Simulation summary

[r2SCAN+rVV10] tetragonal (P4mm) PbTiO₃(001) sandwiched between short-circuited Ag(001) electrodes, 16 cation planes thick, ending in TiO2 below and PbO above, fcc Ag strained to fit the film, abrupt single-domain model, polarized toward the top interface, reached by spontaneous reversal from the opposite polarity (remark: not checked against measurements; the electrode is strained by up to 5.0%): strain normal to the interface at the film's mid-thickness, taking bulk with the same in-plane lattice as zero = -2.1 %
[r2SCAN+rVV10] a shorted capacitor of polar (Pca21) ZrO2 (001) between Ti-ended TiN(111) electrodes, 8 cation planes thick, rock-salt TiN strained to fit the film, abrupt single-domain model, polarization counted from cubic fluorite, with 1/2 O removed and 1/2 N added for each outermost cation at its top interface, polarized toward the top interface (remark: not checked against measurements): strain normal to the interface at the film's mid-thickness, taking bulk with the same in-plane lattice as zero = 0.2 %, mean out-of-plane polar cation–anion displacement δ_z in the bulk crystal = 0.29 Å